Co3 Ge1 Ni1 Si3 (R3), under biaxial strain of -1% in the (0001) plane by PET-OMat-S (machine-learned potential) => elastic strain energy 2.493 meV/atom, average in-plane stress (tensile positive) -3.579 GPa
Ge1 Sn1 (P6_3mc), under uniaxial strain of +2.4% in the [0001] direction by MACE-MPA-0 (machine-learned potential) => elastic strain energy 4.450 meV/atom, uniaxial stress (+ tensile, − compressive) 1.992 GPa